rhombohedral Nb2Mo3 (space group R-3m), neutral Nb-site vacancy (V_Nb), 35-atom cell, Nb-rich by GAM (remark: doubtful: it includes the strain energy of another functional's geometry) → defect formation enthalpy ΔHf 5.90 eV
monoclinic HfNb2Mo8 (space group C2/m) by r²SCAN+rVV10+SOC → computed band-gap energy 0.00 eV
hexagonal KYO2 (space group P6_3/mmc), (11-20) surface, 5.1 Å film by N12-SX → CBM depth below vacuum 1.05 eV
orthorhombic Y3WO7 (space group C222_1), neutral Y-on-W antisite (Y_W), 44-atom cell by MS-B86bl → N(E) within ~0.4 eV of EF 0.174 states/eV per atom
MgGa3 (space group Pm-3m) by r²SCAN → formation energy from the elements -0.04 eV atom⁻¹
Co3Ni5 (space group Pmm2) by MGGAC → N(E) within ~0.4 eV of EF 0.973 states/eV per atom, spin polarization near the Fermi level -72.71 %, largest on-site spin moment 2.009 μ_B
Si8C7Ge (space group F-43m), neutral Si-on-C antisite (site 1 of 2), 64-atom cell by mBEEF → computed gap between the highest occupied and lowest unoccupied levels 0.000 eV
tetragonal Pt5InBi (space group P4/mmm) by AM05 → N(E) within ~0.4 eV of EF 0.404 states/eV per atom
cubic ZrV2O7 (zirconium pyrovanadate) (space group Pa-3), Fe substitutional on Zr (Fe_Zr), 1 in 4 by SCAN+rVV10 → computed gap between the highest occupied and lowest unoccupied levels 0.000 eV
Y3Cu2In3 (space group P-62m), (10-10) surface, 12.9 Å film by r²SCAN → surface formation energy 1.40 J/m^2
cubic Nb3Au (space group Pm-3n), Mn substitutional on Nb (Mn_Nb), 1 in 24 by r²SCAN → unit cell dimension a 5.209 Å, mean distance between the dopant and its 14 nearest neighbours 3.016 Å, relative variation of the volume per atom -0.460 %
tetragonal Sc5Sb4S (space group I4/mmm), (100) surface, 8.1 Å film by HSE03 (remark: doubtful: it includes the strain energy of another functional's geometry) → surface formation energy 1.02 J/m^2
rhombohedral Pd2Ni3 (space group R-3m) by EAM (force field) → lowest Γ-point phonon frequency excluding acoustic modes (imaginary reported as negative) 61.43 cm-1
monoclinic ScInCS (space group P2/m) by GGA-PBEsol → volume 15.7 Å3/atom
LiLa2FeO6 (space group R-3), Ru substituting for Li, 1 in 4 by r²SCAN (remark: not the ground state; doubtful) → unit cell dimension a 5.535 Å, lattice constant c 13.20 Å, mean distance between the dopant and its 6 nearest neighbours 1.937 Å, relative variation of the volume per atom 4.144 %
RhSn2, (101)-oriented slab, about 11 Å thick, with Ga for the outermost Sn by GGA-PBEsol → work function Φ 4.59 eV
trigonal Mg2B (space group P-3m1) by HSE → formation energy from the elements -0.05 eV atom⁻¹
orthorhombic Nb2Pd (space group Fmmm), (100) surface, 9.0 Å film by optB86b-vdW → computed band-gap energy 0.00 eV
cubic Fe11Ge5 (space group Pm-3m), neutral Fe-site vacancy (V_Fe) (next to 8 Fe), 32-atom cell, Ge-rich by r²SCAN+rVV10 (remark: doubtful: it includes the strain energy of another functional's geometry) → defect formation enthalpy ΔHf 0.60 eV
tetragonal ordered Li2RhAl0.5Ga0.5 (space group P-4m2) by PBEsol+DMFT → maximum PM-phase persistent d-shell moment 0.032 μ_B, maximum instantaneous local moment of a d shell 1.066 μ_B, quasiparticle mass renormalization 1.048
Sr3MgIn2 (space group P2/m) by HSE03 → computed band-gap energy 0.00 eV
tetragonal MoCoPt14 (space group P4/mmm), neutral Mo-on-Pt antisite (Mo_Pt) (site 5 of 5), 32-atom cell by PBEsol+DMFT → maximum PM-phase persistent d-shell moment 1.829 μ_B, maximum instantaneous local moment of a d shell 2.002 μ_B
hexagonal Mg3La3Ir2Au (space group P-62m), (10-10) surface, 6.5 Å film by r²SCAN → N(E) within ~0.2 eV of EF 0.630 states/eV per atom
Hf4CoAg (space group P4/mmm), (110) surface, 8.9 Å film by GGA-PBEsol → surface formation energy 1.98 J/m^2